DFT results

Task: estimate the r2SCAN result for cubic Ca₂OSc₆ (space group Fm3̄m).
Answer: density of states within about 0.2 eV of the Fermi level 1.635 states/eV per atom

Q: What does HSEsol give for tetragonal FeTa₅ (space group P4/mmm)?
A: The density of states within about 0.2 eV of the Fermi level is 0.741 states/eV per atom, the spin polarisation near the Fermi level is 14.65 %, the shear modulus (Hill average) is 64.09 GPa, the Young's modulus (Hill average) is 173.4 GPa, the elastic constant C11 is 291.3 GPa and the elastic constant C12 is 134.8 GPa.

Q: What does SCAN give for TiVAs (space group P4/nmm)?
A: The density of states within about 0.2 eV of the Fermi level is 0.553 states/eV per atom.

Task: estimate the HSE12s result for CoPt2 (space group Immm).
Answer: density of states within about 0.2 eV of the Fermi level 0.396 states/eV per atom, spin polarisation near the Fermi level -24.26 % and largest spin moment on one atom 2.622 μB

Task: estimate the PBEsol result for Ti (space group P6/mmm) (+1.5% uniaxial strain along [0001]).
Answer: density of states within about 0.2 eV of the Fermi level 0.993 states/eV per atom, mean Fermi velocity 2.417 10⁵ m/s, energy relative to the unstrained cell 2.649 meV/atom and uniaxial stress, positive in tension 3.433 GPa

Task: estimate the PBEsol result for trigonal CaGa₂Ni₂Sc (space group P3̄m1).
Answer: density of states within about 0.2 eV of the Fermi level 0.735 states/eV per atom, shear modulus (Hill average) 30.67 GPa, Young's modulus (Hill average) 81.33 GPa, elastic constant C11 145.3 GPa, elastic constant C12 82.59 GPa and elastic constant C13 46.70 GPa

Task: estimate the PBEsol result for orthorhombic BHf₃N₂ (space group Immm) ((001) plane strained biaxially by -1.5%).
Answer: density of states within about 0.2 eV of the Fermi level 0.247 states/eV per atom, energy relative to the unstrained cell 9.330 meV/atom and mean in-plane stress, positive in tension -8.383 GPa

Q: What does HISS+SOC give for tetragonal AgAl₂Cu (space group I4̄m2) (in the AgCuZn₂ lattice)?
A: The density of states within about 0.2 eV of the Fermi level is 0.274 states/eV per atom and the mean Fermi velocity is 10.73 10⁵ m/s.

Q: What does rev-vdW-DF2 give for trigonal CuRh₂ (space group P3̄m1) (in the IrRh₂ lattice)?
A: The density of states within about 0.2 eV of the Fermi level is 1.270 states/eV per atom and the mean Fermi velocity is 3.560 10⁵ m/s.

Task: estimate the r²SCAN+SOC result for orthorhombic AlHf₃N₂ (space group Immm).
Answer: density of states within about 0.2 eV of the Fermi level 0.280 states/eV per atom

Q: What does TM give for Ru3CdAl4 (space group Pmmm)?
A: The density of states within about 0.2 eV of the Fermi level is 0.309 states/eV per atom.

Q: What does PBEsol+SOC give for tetragonal iron diantimonide (space group I4/mcm)?
A: The density of states within about 0.2 eV of the Fermi level is 0.938 states/eV per atom, the largest spin moment on one atom is 2.013 μB and the largest orbital moment on one atom, in size is 0.099 μB.

Task: estimate the PBEsol result for tetragonal AlMo₄Ti₅ (space group P4/mmm).
Answer: density of states within about 0.2 eV of the Fermi level 1.294 states/eV per atom

Q: What does MS2 give for tetragonal AuBaIn₃ (space group I4mm) ((110) plane strained biaxially by +1%)?
A: The density of states within about 0.2 eV of the Fermi level is 0.400 states/eV per atom.

Task: estimate the BEEF-vdW result for orthorhombic CuO₃Ru (space group Pmmm).
Answer: density of states within about 0.2 eV of the Fermi level 0.620 states/eV per atom

Task: estimate the OFR2 result for PtCoO2 (space group R-3m) (remark: doubtful: the average over energy may be far from the value at the Fermi level itself, and can even change the other way).
Answer: density of states within about 0.2 eV of the Fermi level 0.165 states/eV per atom

Task: estimate the r²SCAN+SOC result for Ti3MoRu4 (space group P4/mmm).
Answer: density of states within about 0.2 eV of the Fermi level 0.509 states/eV per atom

Q: What does HSE06 give for rhombohedral AuF₆Y (space group R3̄)?
A: The density of states within about 0.2 eV of the Fermi level is 0.850 states/eV per atom.

Q: What does r2SCAN give for tetragonal AgAlAu₂ (space group P4/mmm) (in the Au₂AgZn lattice)?
A: The density of states within about 0.2 eV of the Fermi level is 0.238 states/eV per atom, the mean Fermi velocity is 10.91 10⁵ m/s, the Drude plasma energy (mean over directions) is 7.933 eV, the Drude plasma energy (in the basal plane) is 8.050 eV, the Drude plasma energy (along c) is 7.692 eV and the resistivity times mean free path, ρλ (mean over directions) is 10.19 10⁻¹⁶ Ω m².

Q: What does r2SCAN give for tetragonal AlTi₂W (space group P4/mmm)?
A: The density of states within about 0.2 eV of the Fermi level is 0.551 states/eV per atom, the mean Fermi velocity is 4.187 10⁵ m/s, the Drude plasma energy (mean over directions) is 4.124 eV, the Drude plasma energy (in the basal plane) is 4.444 eV, the Drude plasma energy (along c) is 3.396 eV and the resistivity times mean free path, ρλ (mean over directions) is 13.17 10⁻¹⁶ Ω m².

Q: What does optPBE-vdW give for trigonal Ge₃S₃Se₂Te (space group P3m1)?
A: The density of states within about 0.2 eV of the Fermi level is 0.343 states/eV per atom.

Q: What does vdW-DF2 give for cubic Ag₃Pt (space group Pm3̄m) (-1% uniaxial strain parallel to [001])?
A: The density of states within about 0.2 eV of the Fermi level is 0.286 states/eV per atom, the mean Fermi velocity is 9.822 10⁵ m/s, the energy relative to the unstrained cell is 0.339 meV/atom and the uniaxial stress, positive in tension is -0.464 GPa.

Task: estimate the PBEsol result for cubic FeHfIrZn (space group F4̄3m) (in the TiFeIrZn lattice).
Answer: density of states within about 0.2 eV of the Fermi level 1.012 states/eV per atom, mean Fermi velocity 2.450 10⁵ m/s, spin polarisation near the Fermi level -57.92 % and largest spin moment on one atom 0.620 μB

Q: What does LAK give for tetragonal Cu₂NbPt (space group P4/mmm)?
A: The density of states within about 0.2 eV of the Fermi level is 1.015 states/eV per atom and the mean Fermi velocity is 3.687 10⁵ m/s.

Q: What does r²SCAN+D3(BJ)-ATM+SOC give for cubic AuInPdTi (space group F4̄3m) (in the TiPdCuIn lattice)?
A: The density of states within about 0.2 eV of the Fermi level is 0.516 states/eV per atom and the mean Fermi velocity is 4.514 10⁵ m/s.

Task: estimate the r2SCAN result for tetragonal CaCuO₂ (space group P4/mmm) (+1.5% uniaxial strain parallel to [110]).
Answer: density of states within about 0.2 eV of the Fermi level 0.175 states/eV per atom, mean Fermi velocity 6.738 10⁵ m/s, energy relative to the unstrained cell 2.678 meV/atom and uniaxial stress, positive in tension 4.937 GPa

Task: estimate the optB88-vdW result for orthorhombic IrN₂RhSr₂ (space group Pmmm).
Answer: density of states within about 0.2 eV of the Fermi level 0.355 states/eV per atom

Task: estimate the v2-sregTM result for rhombohedral Al₄Pt₂Ru (space group R3̄m) (-2% uniaxial strain parallel to [0001]).
Answer: density of states within about 0.2 eV of the Fermi level 0.277 states/eV per atom

Task: estimate the r²SCAN+SOC result for tetragonal CuMo₄ (space group I4/m) (in the Mo₄Ag lattice).
Answer: density of states within about 0.2 eV of the Fermi level 0.855 states/eV per atom

Task: estimate the HSE06 result for cubic Al₃Sn (space group Pm3̄m).
Answer: density of states within about 0.2 eV of the Fermi level 0.335 states/eV per atom

Q: What does HSE06 give for PtSn2 (space group I4/mcm)?
A: The density of states within about 0.2 eV of the Fermi level is 0.376 states/eV per atom.

Q: What does PBEsol give for tetragonal CaCoGe₂Ru (space group I4̄m2)?
A: The density of states within about 0.2 eV of the Fermi level is 0.586 states/eV per atom, the shear modulus (Hill average) is 56.87 GPa, the Young's modulus (Hill average) is 146.0 GPa, the elastic constant C11 is 184.1 GPa, the elastic constant C12 is 79.98 GPa and the elastic constant C13 is 80.13 GPa.